formula  case  functional  remark  result
amorphous SiO₂ bearing 4.1 OH groups per square nanometer  C atom (in a molecule with no bond to the surface; bonded to 3 H and C; C-C 1.52 Å) of intact adsorbed (2,4-dimethylpentadienyl)(ethylcyclopentadienyl)ruthenium, coverage 0.69 per nm²  PBEsol ΔSCF on r2SCAN+rVV10 geometries  not checked against measurements; one small patch, and a learned potential made the glass; the surface is metastable, as it has a lower form  core-level C 1s binding-energy shift (relative to C bonded to 3 H and C in gaseous Ru(EtCp)(dmpd), 1.52 Å from its heavy neighbour) -0.44 eV
Ru(0001), with a quarter layer of O in hcp hollows (2×2)  C atom (bonded to H, N and C; one of 2 alike) of intact adsorbed pyridine, coverage 0.99 per nm²  PBEsol ΔSCF on r2SCAN+rVV10 geometries  not checked against measurements  core-level C 1s binding-energy shift (relative to C bonded to H, N and C in gaseous pyridine, after adding the adsorbate-free surface's work function) -1.10 eV